titanium-doped rutile GeO2 (P42/mnm), 2.08% Ge-site substitution, 7.5×10²⁰ cm⁻³, periodic array of neutral dopants, at the undoped r2SCAN lattice, no spin-orbit coupling by DFT (r2SCAN) (remark: not checked against measurements) => mean energy of the lowest Ti d level in the conduction band above the valence band edge 2.68 eV, Ed,min − EV for the lowest Ti d level in the conduction band 2.68 eV, top of the lowest resonant Ti d band in the CB, measured from the VBM 2.69 eV, occupation of the lowest Ti d level in the conduction band 0.0 %, fraction on Ti of the lowest Ti d level in the conduction band 85 %